Compound, Case, Theory, Remark, "log10 of the fractional coverage of physisorbed or chemisorbed intact molecules in equilibrium with the gas at 250 °C, not counting reactions"
amorphous SiO2 with 4.1 OH/nm², "trimethoxy(phenyl)silane adsorbed, in-plane cell area 1.45 nm², pressure of the gas 10 Pa", transition-state theory on optB88-vdW//r²SCAN+rVV10, not checked against measurements; one patch of a glass that a learned potential made; the slab has a lower form, -0.2